First-principles data

We ran r²SCAN on H_i-C_As in AlAs (charge 0, atom: Al with 1 C at 2.02 Å and 3 As at 2.48 to 2.53 Å, 2.0 Å from the defect) and found that its Al Bader charge q (ground state) is 2.07 e and its Bader charge difference Δq of Al (defective minus pristine crystal) is 0.08 e. We ran r2SCAN on r2SCAN+rVV10 geometries on an Al atom (in CH4AlO; bonded to O and C, and to 2 O of the surface) of the adsorbed product of the step O-AlMe2* + H2O → O-AlMe(OH)* + CH4 (earlier: AlMe3 monomer binds at O-H and loses Me as CH4) on (0001)-oriented hexagonal La2O3 with a hydroxylated surface carrying 10.0 OH sites per nm² (surface concentration Γ = 0.83 nm⁻²) (remark: one of several forms of this termination; the surface is metastable, as it has a lower form; the product may have lower forms) and found that its ground-state QTAIM charge of Al is 2.41 e.